Task: estimate the r2SCAN+rVV10 result for intralayer interstitial Pd in free-standing monolayer WSe2 (2H phase) (remark: the same atoms are lower as another defect; not checked against measurements).
Answer: binding energy of the free neutral atom to the sheet (positive if bound) -1.00 eV

Task: estimate the rev-vdW-DF2 result for interstitial O inside the layer in free-standing monolayer 2H-MoS2 (remark: the same atoms are lower as another defect; not checked against measurements).
Answer: binding energy of the free neutral atom to the sheet (positive if bound) 2.15 eV